Simulation summary

surface-hydroxylated (0001) α-Al2O3 (areal density of bridging OH = 15.3 nm⁻²), surface Al atom (bonded to 5 O; 1.4 Å below the adsorbate-free surface's top heavy atom) beside the adsorbed product of the step O-MoF5* + H2O → O-MoF4(OH)* + HF (earlier: MoF6 binds at O-H and loses F as HF), coverage = 0.73/nm2
functional: PBEsol ΔSCF on r²SCAN+rVV10 geometries
remark: its lab check passed, but had no case like this; the product may have lower forms
core-level Al 2p3/2 binding-energy shift (relative to the substrate's own line): 0.53 eV